ScNiGa5 (space group P4/mmm) by r2SCAN → net magnetization 0.00 μB/atom
KCuRh2Se4 (space group Cmcm) by r²SCAN+rVV10 → net magnetization 0.00 μB/atom
Ba7Ru8O32 (space group P1) by r²SCAN+U (remark: the magnetic order is undecided) → net magnetization 0.13 μB/atom
CsAlTaSi2N5 (space group Cm) by r2SCAN → net magnetization 0.00 μB/atom